Calculated properties

crystal  case  method  remark  result
adsorbed AlH(CH$_{3}$)$_{2}$I → adsorbed Al(CH$_{3}$)$_{2}$I + adsorbed H on η2-CuAl(001) with Al/Cu termination, lattice axes labelled so that b < c < a  -  rev-vdW-DF2  this method missed its lab check; the barrier may be too low, as DFT didn't follow the whole path  forward barrier E$_{a}$,fwd, referenced to the adsorbed reactant 0.80 eV
In on Ta's site in amorphous Ta50C25N25  mean over sites  RPBE on r2SCAN geometries  not checked against measurements; a learned potential made the glass  ΔE$_{sub}$, reference: bulk In, bulk Ta 3.21 eV